r2SCAN predicts that TaRuFe₄ [F4̄3m] has a density of states within about 0.2 eV of the Fermi level of 0.802 states/eV per atom, a spin polarisation near the Fermi level of -37.82 % and a largest spin moment on one atom of 2.699 μB.

mBEEF gives η-Ti3N2 [R-3m] a density of states within about 0.2 eV of the Fermi level of 0.358 states/eV per atom.

HSE06+D3(BJ) gives ZrPt₂SSe₅ [P3m1] a density of states within about 0.2 eV of the Fermi level of 0.097 states/eV per atom, a shear modulus (Hill average) of 43.81 GPa, a Young's modulus (Hill average) of 105.6 GPa, an elastic constant C11 of 182.5 GPa, an elastic constant C12 of 47.94 GPa and an elastic constant C13 of 27.30 GPa.

HSE06 gives InGa₂Se₂ [Cm] (cell parameters taken from InGa₂Te₂) a density of states within about 0.2 eV of the Fermi level of 0.232 states/eV per atom.

SCAN gives LaYMn₂Co₂P₄ [C222] a density of states within about 0.2 eV of the Fermi level of 0.505 states/eV per atom.

r2SCAN gives Nb₃CrMo₄ [P4/mmm] a density of states within about 0.2 eV of the Fermi level of 0.526 states/eV per atom.

r2SCAN gives Mg₄PdGa [I422] a density of states within about 0.2 eV of the Fermi level of 0.314 states/eV per atom.

optB88-vdW gives NbRuRhPt [Pmmm] (on the lattice of MoRuRhPt) a density of states within about 0.2 eV of the Fermi level of 0.545 states/eV per atom and a mean Fermi velocity of 5.262 10⁵ m/s.